DFT results

Crystal, System, Method, Remark, Reaction enthalpy at 298 K [eV]
overall reaction MoF6 (g) + 3H2 (g) → Mo (s) + 6HF (g), -, ωB97M-V with measured sublimation enthalpies, this method missed its lab check, -0.62
reaction Ru(acac)3(g) + 9 O2(g) → Ru(s) + 9 CO2(g) + 6 CO(g) + 21/2 H2(g), acac: acetylacetonate, ωB97M(2) with measured sublimation enthalpies, the same calculation in ωB97M-V missed its lab check, -31.59